DFT results

shorted capacitor of wurtzite Al0.67Sc0.33N (0001) on Mo(110) and under W(110), 8 cation planes thick, ordered alloy with zigzag chains of the rarer cation, bcc Mo and bcc W strained to fit the film, abrupt single-domain model, polarized toward the top interface, at the interface that the polarization points away from by r2SCAN+rVV10 (remark: not checked against measurements) → areal density of contacts from the film's Sc to the electrode's Mo 15.7 per nm², shortest length of contacts from the film's Sc to the electrode's Mo 2.74 Å, mean length of contacts from the film's Sc to the electrode's Mo 3.28 Å